| crystal | space group | theory | remark | atomic volume [Å3/atom] |
|---|---|---|---|---|
| Cr₂Hf₂N₆NbTa | C2 | r2SCAN | doubtful | 10.6 |
| CuNi₃Ti₁₂ | I4/mmm | PET-OMat-S (machine-learned potential) | - | 15.4 |
| CoNi₃Pd₃ | R3m | EAM (force field) | - | 12.9 |
| BMn₆Si₂ | P-62m | MACE-MPA-0 (machine-learned potential) | - | 10.9 |